Calculated properties

## Al5 As6 In1 (space group P-4m2), Ge_Al center (site 2 of 3), 10% Ge
MS1 results
remark: doubtful: the cell isn't fully relaxed
computed widest gap near the Fermi level: 0.871 eV
computed gap between filled and empty levels: 0.000 eV

## ZrNbN (space group P4/nmm)
TM results
density of states within about 0.2 eV of the Fermi level: 0.483 states/eV per atom

## Mo1 Se2 Te4 W2 (space group P-6m2), W_Te (q = 0) center (site 2 of 2), 36-atom cell, from the pure elements
HSE06 results
remark: doubtful: it includes the strain energy of another functional's geometry
defect formation energy: 5.11 eV

## ordered InP0.5As0.5 (space group Cm), (0 1 0) surface, 4.2 Å film
HSE06 results
electron affinity: 3.33 eV

## 21R-SiC, Mg_Si center (site 3 of 7), 3.57% Mg
r2SCAN results
net spin moment of the cell: 2 μB
largest spin moment on one atom: 0.352 μB

## Ni4 Pd3 Pt1 (space group I4/mmm), (1 0 0) surface, 5.7 Å film
PBEsol results
work function: 5.13 eV

## As2 La1 Pd2 Sr1 (space group Imm2)
vdW-DF results
density of states within about 0.4 eV of the Fermi level: 0.365 states/eV per atom

## HfNiP (space group Pnma), Y substituting for Hf, 1 in 8
HSE12 results
density of states within about 0.4 eV of the Fermi level: 0.294 states/eV per atom